Within HSE06 ΔSCF on r2SCAN+rVV10 geometries, a surface O atom (bonded to H and 3 Hf; 1.6 Å below the adsorbate-free surface's top heavy atom) beside reacted NF3 (split into FNO (with O from the slab, with no bond to the surface) and 2 × F (on Hf)) on hydroxylated monoclinic HfO2(-111), with 2.3 terminal OH, 2.3 bridging OH and 2.3 H2O per nm² (coverage 0.76 per nm²) (remark: its lab check passed, but had no case like this; other products may be lower) is found to have an E_B(O 1s) (adsorbate-free surface E_vac = 0, calibrated to one experimental line) of 536.68 eV and an O 1s CLS relative to the substrate component of 1.96 eV.
A surface O atom (bonded to H and Si, and to Ga of the adsorbate; donating an H bond to O; 0.1 Å below the adsorbate-free surface's top heavy atom) beside the adsorbed product of the step O-GaEt2* → O-GaHEt* + CH2=CH2 (earlier: GaEt3 binds at O-H and loses Et as C2H6) on α-cristobalite SiO2(101) with 4.9 single silanols per nm² (coverage 0.61 per nm²) was studied in PBEsol ΔSCF on r2SCAN+rVV10 geometries (remark: its lab check passed, but had no case like this; the product may have lower forms), where its E_B(O 1s) (adsorbate-free surface E_vac = 0, calibrated to one experimental line) equals 539.24 eV and its O 1s CLS relative to the substrate component equals 1.30 eV.
Within HSE06 ΔSCF on r2SCAN+rVV10 geometries, a surface O atom (bonded to H and 2 Zr; donating an H bond to O; level with the adsorbate-free surface's top heavy atom) beside reacted tBuOH (split into C4H9O (on Zr) and H (on O)) on clean m-ZrO2(-111) (at a coverage of 0.75/nm²) (remark: its lab check passed, but had no case like this; other products may be lower) is found to have an E_B(O 1s) (adsorbate-free surface E_vac = 0, calibrated to one experimental line) of 536.37 eV and an O 1s CLS relative to the substrate component of 1.20 eV.